{"compound": "RhRuSe₄", "space_group": "P2₁/c", "method": "HSE06", "calculated energy band gap [eV]": 0.0}
{"compound": "NpBr₄", "space_group": "P2/c", "method": "r2SCAN+rVV10", "calculated energy band gap [eV]": 1.0}
{"compound": "NbOI₂Br", "space_group": "C2", "method": "HSE06", "calculated energy band gap [eV]": 1.8}
{"compound": "hexagonal PuH₃", "space_group": "P6₃/mmc", "method": "HSE06", "calculated energy band gap [eV]": 1.1}
{"compound": "ZrO₂", "space_group": "Pnma", "method": "r2SCAN", "calculated energy band gap [eV]": 4.7, "measured": "ZrO2 (phase not stated): band gap = 5.8 eV (indirect)"}
{"compound": "Fr₂MnTe₂", "space_group": "Ibam", "method": "r2SCAN+rVV10", "calculated energy band gap [eV]": 2.2}
{"compound": "HgZn₂Se₃", "space_group": "Cc", "method": "GW (G0W0@r2SCAN)", "calculated energy band gap [eV]": 1.6}
{"compound": "CaNiPdSi₂", "space_group": "I4̄m2", "method": "r2SCAN", "calculated energy band gap [eV]": 0.0}
{"compound": "LuTeI", "space_group": "P3m1", "method": "HSE06", "calculated energy band gap [eV]": 2.5}
{"compound": "CeNCl", "space_group": "R3̄m", "method": "HSE06", "calculated energy band gap [eV]": 2.2}
{"compound": "Cs₃AcV₂S₈", "space_group": "P3̄m1", "method": "HSE06", "calculated energy band gap [eV]": 2.3}
{"compound": "YScPdCu", "space_group": "F4̄3m", "method": "r2SCAN", "calculated energy band gap [eV]": 0.0}
{"compound": "Sr4PdAu", "space_group": "C2/c", "method": "r2SCAN+rVV10", "calculated energy band gap [eV]": 0.0}
{"compound": "Hf₅Ru₄Ag", "space_group": "P4/mmm", "method": "r2SCAN", "calculated energy band gap [eV]": 0.0}
{"compound": "Ba₂ZnCl₆", "space_group": "P2₁/c", "method": "HSE06", "calculated energy band gap [eV]": 6.1}
{"compound": "TlGeBrF₆", "space_group": "P1", "method": "HSE06", "calculated energy band gap [eV]": 2.2}
{"compound": "Na3(CO3)F", "space_group": "R-3c", "method": "HSE06", "calculated energy band gap [eV]": 6.3}
{"compound": "KLaTeSe", "space_group": "R3m", "method": "HSE06", "calculated energy band gap [eV]": 2.4}
{"compound": "CaLa₂GeO₆", "space_group": "R3̄", "method": "HSE06", "calculated energy band gap [eV]": 6.3}
{"compound": "FrLiCu₂Cl₄", "space_group": "I222", "method": "HSE06", "calculated energy band gap [eV]": 3.9}
{"compound": "CaB₂O₄-I", "method": "HSE06", "calculated energy band gap [eV]": 7.1}
{"compound": "Sr2PtGa2", "space_group": "C2/m", "method": "r2SCAN", "calculated energy band gap [eV]": 0.0}
{"compound": "Nb2Zn3Al", "space_group": "R-3m", "method": "r2SCAN", "calculated energy band gap [eV]": 0.0}
{"compound": "K₂PI₅", "space_group": "I4mm", "method": "r2SCAN+rVV10", "calculated energy band gap [eV]": 1.9}